Calculated properties

crystal & space group & method & result \\
\hline
SrRu₃O₉ & P2₁/m, monoclinic & r2SCAN & elastic tensor component C11 224 GPa; elastic tensor component C12 45.7 GPa; elastic tensor component C13 115 GPa; elastic tensor component C22 322 GPa; elastic tensor component C23 27.4 GPa; elastic tensor component C33 216 GPa \\
ErS₂ & P2₁/c, monoclinic & r2SCAN & elastic tensor component C44 69.0 GPa; elastic tensor component C55 40.2 GPa; elastic tensor component C66 45.5 GPa; elastic tensor component C15 -0.7 GPa; elastic tensor component C25 3.7 GPa; elastic tensor component C35 7.3 GPa \\
LaVS3 & Pnma & r2SCAN & elastic tensor component C44 55.2 GPa; elastic tensor component C55 52.3 GPa; elastic tensor component C66 64.2 GPa \\
Ba₁₀Cu₅O₁₇ & P-1, triclinic & r2SCAN & elastic tensor component C45 -2.6 GPa; elastic tensor component C46 1.6 GPa; elastic tensor component C56 1.7 GPa \\
Gd₃(BO₃)₂F₃ & C2/c, monoclinic & r2SCAN & elastic tensor component C11 176 GPa; elastic tensor component C12 91.3 GPa; elastic tensor component C13 96.4 GPa; elastic tensor component C22 208 GPa; elastic tensor component C23 120 GPa; elastic tensor component C33 262 GPa \\
C₁₄H₁₇ClN₂ & P-1, triclinic & r2SCAN+rVV10 & elastic tensor component C45 -0.3 GPa; elastic tensor component C46 -0.4 GPa; elastic tensor component C56 0.2 GPa \\
Ru₂Sb₃As & Pm, monoclinic & r2SCAN & elastic tensor component C46 0.2 GPa \\
C₆H₄N₂O₇ & P2₁, monoclinic & r2SCAN+rVV10 & elastic tensor component C11 44.2 GPa; elastic tensor component C12 14.7 GPa; elastic tensor component C13 22.5 GPa; elastic tensor component C22 24.7 GPa; elastic tensor component C23 15.8 GPa; elastic tensor component C33 30.2 GPa \\
AuAsSe₄ & P-1, triclinic & r2SCAN+rVV10 & elastic tensor component C44 15.1 GPa; elastic tensor component C55 15.2 GPa; elastic tensor component C66 14.9 GPa; elastic tensor component C14 11.1 GPa; elastic tensor component C15 -10.3 GPa; elastic tensor component C16 -9.6 GPa \\
Ti₃Pd₂ & P4/mmm, tetragonal & r2SCAN & elastic tensor component C11 245 GPa; elastic tensor component C12 65.6 GPa; elastic tensor component C13 134 GPa; elastic tensor component C33 215 GPa; elastic tensor component C44 80.5 GPa; elastic tensor component C66 27.5 GPa \\
La2Ag6Zn & P-3m1 & r2SCAN & elastic tensor component C11 86.7 GPa; elastic tensor component C12 57.9 GPa; elastic tensor component C13 71.6 GPa; elastic tensor component C33 93.6 GPa; elastic tensor component C44 19.5 GPa; elastic tensor component C14 11.7 GPa \\
ZrMo₂Al₄ & I4/mmm, tetragonal & r2SCAN & elastic tensor component C11 284 GPa; elastic tensor component C12 114 GPa; elastic tensor component C13 69.4 GPa; elastic tensor component C33 345 GPa; elastic tensor component C44 61.5 GPa; elastic tensor component C66 132 GPa \\
C₁₂H₁₅ClN₂O₂S & P-1, triclinic & r2SCAN+rVV10 & elastic tensor component C11 20.6 GPa; elastic tensor component C12 9.6 GPa; elastic tensor component C13 10.7 GPa; elastic tensor component C22 21.0 GPa; elastic tensor component C23 11.0 GPa; elastic tensor component C33 25.5 GPa \\
C₇H₇Cl₂NO₂S & P-1, triclinic & r2SCAN+rVV10 & elastic tensor component C24 -0.3 GPa; elastic tensor component C25 0.1 GPa; elastic tensor component C26 -0.1 GPa; elastic tensor component C34 6.4 GPa; elastic tensor component C35 1.4 GPa; elastic tensor component C36 -0.4 GPa \\
NH₄La(C₂O₄)(SO₄)·H₂O & P2₁/c, monoclinic & r2SCAN+rVV10 & elastic tensor component C44 27.2 GPa; elastic tensor component C55 21.8 GPa; elastic tensor component C66 19.7 GPa; elastic tensor component C15 -12.2 GPa; elastic tensor component C25 4.7 GPa; elastic tensor component C35 -2.7 GPa \\
RbVO(SO₄)₂ & P2₁2₁2₁, orthorhombic & r2SCAN & elastic tensor component C11 115 GPa; elastic tensor component C12 20.3 GPa; elastic tensor component C13 26.2 GPa; elastic tensor component C22 38.7 GPa; elastic tensor component C23 14.9 GPa; elastic tensor component C33 26.6 GPa \\